1. Zr4P3S (R-3m): DFT-r2SCAN formation energy -1.6 eV per atom
2. NiPd$_{5}$Ga$_{2}$ (Pbam, No. 55): DFT-r2SCAN formation energy -0.4 eV per atom
3. Hf$_{2}$ZrTaCo$_{8}$ (R3m, No. 160): DFT-r2SCAN formation energy -0.2 eV per atom
4. EuRuGa (P4/nmm, No. 129): DFT-r2SCAN formation energy -0.4 eV per atom
5. Rb$_{3}$Sc$_{3}$CrTe$_{8}$ (R$\bar{3}$m, No. 166): r2SCAN+rVV10 formation energy -1.2 eV per atom
6. Sr$_{2}$RhPt$_{3}$ (R$\bar{3}$m, No. 166): DFT-r2SCAN formation energy -0.8 eV per atom
7. BaZnAs$_{2}$O$_{7}$ (P2$_{1}$/c, No. 14): DFT-r2SCAN formation energy -1.9 eV per atom
8. CoAuTe$_{4}$ (C2/m, No. 12): r2SCAN+rVV10 formation energy -0.1 eV per atom